Calculated properties

HSE06 predicts that a pair made of a C-for-N substitution and an O-for-N substitution in cubic boron nitride (charge +1, spin 1/2, about C1 symmetry, nucleus: B with 3 N at 1.53 to 1.54 Å and 1 C at 1.72 Å, 1.72 Å from the atom with the most spin) has a quadrupole coupling eQVzz/h of ¹¹B of 1.07 MHz, a field-gradient asymmetry η of 0.31, a net spin on the atom (in its Voronoi cell) of 0.139 electrons, a net s spin on the atom (in its PAW sphere) of 0.009 electrons and a net p spin on the atom (in its PAW sphere) of 0.100 electrons.